First-principles data

At the ωB97M-V without VV10//ωB97X-D3(BJ) level, gaseous W(CO)2(N2) (name: dicarbonyl(dinitrogen)tungsten) (remark: not checked against measurements) shows a mean static electronic polarizability of 14.4 Å³. According to ωB97X-D3(BJ), gaseous MoO2 (name: molybdenum dioxide) has a Hirshfeld charge on the Mo atom of 0.78 e, a Hirshfeld charge on each O atom of -0.39 e, a Hirshfeld spin population on the Mo atom of 1.86 and a Hirshfeld spin population on each O atom of 0.07. At the ωB97X-D3(BJ) level, gaseous Zr(CF3)Cl3⁻ (doublet, anion of: trichloro(trifluoromethyl)zirconium) shows a Hirshfeld charge on the Zr atom of 0.38 e, a Hirshfeld charge on the trifluoromethyl ligand of -0.44 e, a least positive Hirshfeld charge on one Cl atom of -0.33 e, a most positive Hirshfeld charge on one Cl atom of -0.31 e, a Hirshfeld spin population on the Zr atom of 0.83 and a Hirshfeld spin population on the trifluoromethyl ligand of 0.06. At the HSE level, F on O's site in hexagonal La2O3 [P-3m1] (charge 0, spin 1/2, on the O site with 6 La at a mean 2.73 Å, about C3v symmetry, nucleus: F with 6 La at 2.79 to 2.84 Å and 6 O at 3.08 to 3.11 Å, part of the defect, 5.04 Å from the atom with the most spin) (remark: this charge is never the stable one; the defect's images may have set the spin's place; in a test radical the isotropic part was over 25% off the all-electron value) shows a principal ¹⁹F hyperfine value (smallest in size) of -3.21 MHz, a principal ¹⁹F hyperfine value (middle in size) of -3.21 MHz, a principal ¹⁹F hyperfine value (largest in size) of 7.98 MHz and a core-polarization part of the isotropic ¹⁹F hyperfine coupling of -0.90 MHz. At the PBE0-D3(BJ)//ωB97X-D3(BJ) level, gaseous TaH2F2 (name: difluorodihydridotantalum) (remark: not checked against measurements) shows a vertical ionization energy of 8.40 eV, an adiabatic ionization energy of 8.04 eV and a vertical electron affinity of 0.24 eV. At the r²SCAN-D4//PBE0-D3(BJ) level, the gas-phase reaction TiMe4 + HF → TiMe3F + CH4 (remark: not checked against measurements; the reactants first form a complex; the barrier from the reactants' complex may be much higher) shows an activation enthalpy at 298 K (one step, from separated reactants) of -18.4 kJ/mol. At the PBEsol ΔSCF on r²SCAN+rVV10 geometries level, a surface Ru atom (bonded to 6 Al and 4 Ru, and to C of the adsorbate; 0.1 Å above the adsorbate-free surface's top heavy atom; one of 2 alike) beside intact adsorbed CF2 on pristine RuAl (110) facet (adsorbate coverage of 1.00 per nm²) (remark: its lab check passed, but had no case like this; at best metastable, as a reacted form is lower) shows a core-level Ru 3d5/2 binding-energy shift (relative to the substrate's own line) of 0.24 eV. At the r²SCAN level, the silicon interstitial in GaP (gallium(III) phosphide) (minimum-energy geometry along the jump path) (remark: a rival form or path lies close; not checked against measurements) shows a relaxation volume (charge +2, Fermi level at the valence band top) of 21.9 Å³ and a relaxation volume (charge +2, Fermi level at the conduction band bottom) of 15.8 Å³. According to HSE, interstitial K in C [Fd-3m] (remark: the carriers may be the host's own; a lower state may be missing; not converged with the cell's size; the host's gap may be too narrow; this method missed its lab check) has a transition level above valence band (+1/0) of 2.70 eV and a transition level below conduction band (+1/0) of 2.60 eV. At the r²SCAN+rVV10 level, the reaction Si-O + H2 → Si-H + H-O of one molecule with one Si-O bond in hydrogen-free a-SiOC containing 9 at.% carbon (Si$_{42}$C$_{10}$O$_{64}$ cell) (single typical site: bond length 1.61 Å, Si under attack with 4 O neighbors, departing O with 2 Si neighbors and a bond angle of 129°) (remark: not checked against measurements; the glass is a bond-switching model) shows an energy of the molecule beside the bond before it reacts (relative to the free gas and the empty glass) of 0.30 eV. According to r²SCAN ΔSCF, an O atom (of a hydroxyl; neighbours In at 2.21 Å (which has 6 O), In at 2.25 Å (5 O); H at 0.977 Å; 0.98 Å from the defect) at interstitial H (charge +1; as a hydroxyl; nearest metals Ga at 2.4 Å, In at 2.6 Å, In at 2.7 Å, In at 2.9 Å and In at 3.0 Å) in amorphous In-Ga-Zn-O (In:Ga:Zn = 1:2:1) (remark: a learned potential made the glass; without the cell's charged background, about 0.2 eV higher per unit of positive charge) has a core-level O 1s binding-energy shift (relative to its element's mean in the defect-free film) of 0.75 eV. At the one-shot HSE06 on r²SCAN+rVV10 orbitals and geometries level, an unsupported (110) nanosheet comprising 8 cationic layers of orthorhombic Pca21-Hf$_{0.5}$Zr$_{0.5}$O$_2$ (P$_s$ along c, interleaved Hf and Zr atomic layers, double-sided H$_2$O adsorption, 5 per side per 37 Å² cell) (remark: not checked against measurements; some molecules are loosely bound and turn easily; sensitive to the arrangement of H; the k-mesh can miss a band edge) shows an ionisation energy (mean of both faces) of 6.56 eV, an electron affinity (mean of both faces) of 0.60 eV and a theoretical band gap (counting any surface states) of 5.96 eV. At the scalar-relativistic r²SCAN level, a single gas-phase pair of neutral Co and Sb atoms (lowest-energy spin-unrestricted solution found) shows an expectation value of S² (1.3 Å apart) of 2.17, an expectation value of S² (1.4 Å apart) of 2.01, an expectation value of S² (1.5 Å apart) of 0.00, an expectation value of S² (1.6 Å apart) of 2.09, an expectation value of S² (1.8 Å apart) of 2.24 and an expectation value of S² (2 Å apart) of 2.50. At the rev-vdW-DF2 level, solid Al(C12H22N3)(Me)2 (C12H22N3 has SMILES CN(C)Cc1ccc(CNC(C)(C)C)[n-]1) (molecular crystal, space group P21/c, 4 formula units per primitive cell) shows a mean Al-N bond length of 2.042 Å, a mean Al-C bond length of 1.989 Å, a shortest intermolecular C-H contact of 2.29 Å, a shortest intermolecular H-H contact of 2.08 Å, a shortest intermolecular C-C contact of 3.38 Å and a shortest intermolecular Al-C contact of 4.34 Å. According to BEEF-vdW on rescaled rev-vdW-DF2 geometries, Si-terminated tetragonal MoSi$_2$(112) with Ru substituted for one first-layer Si atom (optimized geometry has Ru off its nominal site) (remark: the same calculation in rev-vdW-DF2 missed its lab check on pure metals) has a substitution energy (Ru taken from solid Ru, Si returned to solid Si) of 1.27 eV and a segregation energy (from the like site 4.4 Å deep, negative if this site is favored) of -1.25 eV. At the r²SCAN+rVV10 level, the reaction Al* + 3 F* + 3 Ga(NMe2)3(g) → Al vacancy + Al(NMe2)3(g) + 3 GaF(NMe2)2(g) at a top Al atom (originally bonded to 4 F and 2 O) on AlOF in amorphous form (on a reconstructed surface, cell area 1.39 nm²) (remark: this method missed its lab check on which materials etch; one site of one small amorphous model) shows an overall reaction energy per atom removed of 6.56 eV. At the ωB97M-V//ωB97X-D3(BJ) level, gaseous BrCN (name: cyanogen bromide) (remark: not checked against measurements; unsure, as CCSD(T) disagrees) shows an anion vertical detachment energy of 3.89 eV. According to rev-vdW-DF2, atomic carbon on the Si-terminated (011) face of RhSi with the MnP structure (lattice axes b < a < c) (1.58 nm² surface supercell) (remark: the surface itself rearranges; at best metastable in rev-vdW-DF2) has a work function (10.7 per nm²) of 4.77 eV and a mean Bader charge per adsorbate (10.7 per nm²) of -1.57 e. At the rev-vdW-DF2 level, SiH$_3$* → SiH$_2$* + H* on the Si-terminated C54-TiSi$_2$(111) surface shows a Si-H distance in the transition state (breaking bond) of 2.40 Å, a magnitude of the transition state's imaginary frequency (rigid slab) of 62 cm-1, a net Bader charge on the adsorbate in the transition state of -0.66 e and a zero-point correction to the forward barrier of -0.05 eV. At the LAK on r²SCAN geometries level, rhombohedral InGaZnO$_4$ (R3m) with Zr substituting for 25% of the Zn (3.1×10²¹ dopants per cm³) (non-SOC calculation, crystal with distinct Ga and Zn layers, ordered array of charge-neutral dopants, undoped lattice constants from r2SCAN) (remark: not checked against measurements; the valence band edge is ill-defined) shows a shift on doping of the fourth-lowest level into which the valence band edge splits of -0.541 eV, a spectral weight of the fourth-lowest level into which the valence band edge splits of 31 %, a shift on doping of the fifth-lowest level into which the valence band edge splits of 5.696 eV and a spectral weight of the fifth-lowest level into which the valence band edge splits of 10 %. At the r²SCAN on HSE06 geometries level, a complex of carbon at the nitrogen position and a nitrogen-site vacancy in sinoite (disilicon dinitride oxide) (charge +3, spin 1/2, about C1 symmetry, nucleus: Si with 1 O at 1.62 Å, 2 N at 1.70 to 1.73 Å and 1 C at 1.85 Å, 1.85 Å from the atom with the most spin) shows a net spin on the atom (in its Voronoi cell) of 0.007 electrons. According to LAK + Landauer transport, C at the Σ7 (111) twist grain boundary in fcc Cu (interstitial impurity, 2.58 impurity atoms per nm²) (remark: the same calculation in r2SCAN missed its lab check on pure metals' clean boundaries; the solute changed the boundary's structure; may not be converged) has a specific resistance added to the clean boundary's of 0.303 fΩ m², a specific resistance of 0.408 fΩ m², a mean electron reflection probability of 31.3 % and a Landauer conductance per area of 0.7660 ×10¹⁵ S/m². At the RPBE//r²SCAN+rVV10 level, the reaction O-H* + O-InMe2* → (O)2InMe* + CH4 (later ligand exchange; following O-H* + InMe3 → O-InMe2* + CH4; the grafted In is bonded to one O of the surface) on amorphous SiO$_2$ surface with an OH density of 4.1 nm⁻² (surface cell area 1.45 nm²) (remark: not checked against measurements; includes a rearrangement after desorption; one patch of a glass that a learned potential made) shows a desorption energy of the gaseous product of -0.32 eV. According to harmonic transition-state theory on r²SCAN+rVV10//rev-vdW-DF2, CH$_2$C(C)CH$_2$(ads) → CH$_2$CC(ads) + CH$_2$(ads) on Ru(10$\bar{1}$1) (remark: the same calculation in rev-vdW-DF2 missed its lab check on barriers) has a log10 of the forward rate constant in s⁻¹ (200 °C) of 6.1, a log10 of the forward rate constant in s⁻¹ (300 °C) of 7.4, a log10 of the forward rate constant in s⁻¹ (400 °C) of 8.3 and a log10 of the backward rate constant in s⁻¹ (300 °C, per site at unit coverages) of 4.8.